Computed values

| Crystal | Symmetry | Case | Theory | Remark | Formation energy E_f [eV] |
|---|---|---|---|---|---|
| Ge3N4 | I-43d, cubic | neutral missing N atom, 28-atom cell, N-rich | SevenNet-l3i5+D3(BJ) (machine-learned potential) | - | 1.96 |
| ThSb2 | Cmme, orthorhombic | neutral missing Sb atom (5-fold site), under +1.5% of biaxial strain in the (110) plane, 24-atom cell, Sb-rich | PET-MAD-S 1.6 (machine-learned potential) | - | 2.50 |
| ordered TiSi0.5Ge0.5 | Pmmm, orthorhombic | neutral missing Si atom, 32-atom cell, from the pure elements | GGA-PBE | - | 1.83 |
| In2GaAs2Sb | P3m1, trigonal | neutral missing Sb atom, 24-atom cell, from the pure elements | PET-OMat-S (machine-learned potential) | - | 1.40 |
| SnGe2 | P3m1, trigonal | neutral Ge antisite on the Sn site (site 2 of 2), 24-atom cell, Sn-rich | PBE+D3 | doubtful: it includes the strain energy of another functional's geometry | -0.29 |
| PbBi4Te7 | P-3m1 | neutral Pb interstitial, 36-atom cell, from the pure elements | MACE-MPA-0 (machine-learned potential) | doubtful: it includes the strain energy of another functional's geometry | 0.85 |
| In3AlP2As2 | R3m, rhombohedral | neutral Al antisite on the As site (next to 1 Al and 3 In), 32-atom cell, from the pure elements | SevenNet-l3i5 (machine-learned potential) | - | 2.08 |
| Y2ZnS4 | Fd-3m, cubic | neutral Y antisite on the Zn site, 28-atom cell, from the pure elements | r²SCAN | - | -2.49 |
| ordered NbAs0.5P0.5 | Imm2, orthorhombic | neutral As antisite on the Nb site (next to 2 As and 4 P), 36-atom cell, from the pure elements | r2SCAN+SOC | doubtful: it includes the strain energy of another functional's geometry | 4.13 |
| WGe2 | I4/mmm | neutral W vacancy, 27-atom cell, W-rich | revTPSS | doubtful: it includes the strain energy of another functional's geometry | 1.79 |
| ordered ZrS1.5Te0.5 | P3m1, trigonal | neutral missing Zr atom (3-fold site), 24-atom cell, from the pure elements | PBE+D3(BJ) | - | 4.14 |
| CuZnS2 | P-4m2, tetragonal | neutral missing S atom, 32-atom cell, from the pure elements | PET-OMAD-S (machine-learned potential) | - | 1.05 |
| Ga2AlAs3 | P2_1, monoclinic | neutral missing Ga atom (site 1 of 2), 24-atom cell, from the pure elements | r²SCAN | doubtful | 3.72 |
| Al2CS | R3m, rhombohedral | neutral missing Al atom (4-fold site), under -2% of biaxial strain in the (0001) plane (on the ordered crystal's own axes), 28-atom cell, from the pure elements | GGA-PBEsol | doubtful: it includes the strain energy of another functional's geometry | 4.12 |
| In2AlN3 | Cmc2_1, orthorhombic | neutral missing Al atom, 24-atom cell, from the pure elements | r²SCAN | doubtful: it includes the strain energy of another functional's geometry | 8.88 |
| Al2O3 | Pbcn | neutral Al vacancy, 40-atom cell, O-rich | SevenNet-0 (machine-learned potential) | - | 3.07 |